Calculated properties

4H-silicon carbide (P6_3mc, hexagonal), Ru interstitial defect (Ru(i)), ground-state structure at each charge state q | hybrid DFT (HSE06) (remark: not checked against measurements) | (+2/+1) charge transition level above the VBM at -1.5% hydrostatic volume change 2.130 eV | (+2/+1) charge transition level above the VBM at +1.5% hydrostatic volume change 2.047 eV | defect level E(+2/+1) − Ev, (001) biaxial strain of -2% 2.103 eV | defect level E(+2/+1) − Ev, (001) biaxial strain of +2% 1.883 eV | (+2/+1) charge transition level above the VBM at -1% strain under uniaxial stress along [100], most favorable defect orientation 2.003 eV | (+2/+1) charge transition level above the VBM at +1% strain under uniaxial stress along [100], most favorable defect orientation 2.009 eV
monoclinic HfO2 (P21/c), F on O's site next to interstitial H, in its lowest form at each charge | hybrid DFT (HSE06) (remark: the pair may not be bound; not checked against measurements) | (+2/0) charge transition level above the VBM at -1.5% hydrostatic volume change 3.783 eV | (+2/0) charge transition level above the VBM at +1.5% hydrostatic volume change 3.781 eV | defect level E(+2/0) − Ev, (001) biaxial strain of +2% 3.761 eV | (+2/0) charge transition level above the VBM at -1% strain under uniaxial stress along [100] 3.809 eV | (+2/0) charge transition level above the VBM at +1% strain under uniaxial stress along [100] 3.739 eV
β-gallium oxide, Ta substitutional on Ga (Ta(Ga)), ground-state structure at each charge state q | hybrid DFT (HSE06) (remark: the supercell may bias an open shell's anisotropy; not checked against measurements) | (+2/+1) charge transition level above the VBM at -1.5% hydrostatic volume change 3.858 eV | (+2/+1) charge transition level above the VBM at +1.5% hydrostatic volume change 3.852 eV | defect level E(+2/+1) − Ev, (001) biaxial strain of -2% 3.941 eV | defect level E(+2/+1) − Ev, (001) biaxial strain of +2% 3.664 eV | (+2/+1) charge transition level above the VBM at -1% strain under uniaxial stress along [100] 3.861 eV | (+2/+1) charge transition level above the VBM at +1% strain under uniaxial stress along [100] 3.846 eV
sinoite (disilicon dinitride oxide), H-H pair (H(i)–H(i)), ground-state structure at each charge state q | hybrid DFT (HSE06) (remark: the pair may not be bound; not checked against measurements) | (+2/0) charge transition level above the VBM at -1.5% hydrostatic volume change 1.819 eV | (+2/0) charge transition level above the VBM at +1.5% hydrostatic volume change 1.687 eV | defect level E(+2/0) − Ev, (001) biaxial strain of -2% 1.979 eV | defect level E(+2/0) − Ev, (001) biaxial strain of +2% 1.663 eV | (+2/0) charge transition level above the VBM at -1% strain under uniaxial stress along [100] 1.764 eV | (+2/0) charge transition level above the VBM at +1% strain under uniaxial stress along [100] 1.723 eV